compound & system & theory & remark & result \\
\hline
wurtzite AlN & osmium incorporated on the aluminum sublattice, charge +3, spin 1, about C3v symmetry, nucleus: N with 1 Os at 1.86 Å and 3 Al at 2.00 to 2.03 Å, 1.86 Å from the atom with the most spin, mean of 3 alike & r2SCAN on HSE06 geometries & - & quadrupolar coupling constant C_Q for nitrogen-14 1.73 MHz; Voronoi spin population of the atom 0.149 electrons \\
h-BN & magnesium incorporated on the boron sublattice neighboring a boron antisite on the nitrogen site, at the measured lattice, charge +2, spin 1/2, about Cs symmetry, nucleus: N with 4 B at 1.53 to 1.62 Å, 1.62 Å from the atom with the most spin & r2SCAN on HSE06 geometries & - & quadrupolar coupling constant C_Q for nitrogen-14 1.01 MHz; Voronoi spin population of the atom 0.028 electrons \\
hexagonal GaN & cadmium incorporated on the gallium sublattice neighboring cadmium incorporated on the gallium sublattice, charge -1, spin 1/2, about Cs symmetry, nucleus: N with 3 Ga at 1.90 to 1.92 Å and 1 Cd at 2.17 Å, 3.32 Å from the atom with the most spin & DD-PBE0 on HSE06 geometries & the sign means little, as η is near 1 & quadrupolar coupling constant C_Q for nitrogen-14 0.33 MHz \\
beta-Si₃N₄ & iridium interstitial defect, charge +1, spin 1, about S6 symmetry, nucleus: N with 3 Si at 1.73 to 1.74 Å, 3.29 Å from the atom with the most spin, mean of 6 alike & r2SCAN on HSE06 geometries & - & quadrupolar coupling constant C_Q for nitrogen-14 -2.36 MHz; Voronoi spin population of the atom -0.003 electrons \\